First-principles data

Calculations on Be2 S5 Sc1 Sm1 (Cmc21, No. 36) with r2SCAN+rVV10 yield a formation energy per atom of -1.69 eV/atom.

With r2SCAN+rVV10, we obtain for O6 Sc2 Sn1 Ti1 (P-3, No. 147) a formation energy per atom of -3.23 eV/atom.

With r2SCAN+rVV10, we obtain for SnSi2O5 (P21/c) a D_calc of 3.47 g/cc, an energy relative to competing phases of 48 meV per atom and an atomisation energy per atom of 6.03 eV/atom.

With r2SCAN+rVV10, we obtain for As2 Mg1 Sn2 (I41/amd, No. 141) a total magnetic moment per atom of 0.00 μ_B/atom.

With r²SCAN, we obtain for Al2 Co4 Hf1 Mo1 (P4/mmm, No. 123) a D_calc of 8.95 g/cc, an energy relative to competing phases of 0 meV per atom, an atomisation energy per atom of 5.17 eV/atom and a density of states at the Fermi level of 0.20 per eV per atom.

Calculations on BaGe2NbN5 (P63/mmc) (no spin) with r²SCAN yield a calculated smallest direct band-gap energy E_g,dir of 1.44 eV.

With r2SCAN+rVV10, we obtain for Co5 P2 Si1 (Amm2, No. 38) a maximum on-site magnetic moment of 1.14 μB, a magnetic polarization J of 0.00 T, a magnitude of the spin polarization at the Fermi level of 0.00 % and a min(E_non-FM) − E_FM of -5 meV per magnetic atom.

Calculations on ThCo2 (I41/amd) with r²SCAN (remark: the magnetic order is undecided) yield a maximum on-site magnetic moment of 1.62 μB, a magnetic polarization J of 0.00 T, a magnitude of the spin polarization at the Fermi level of 0.00 % and a min(E_non-FM) − E_FM of -1 meV per magnetic atom.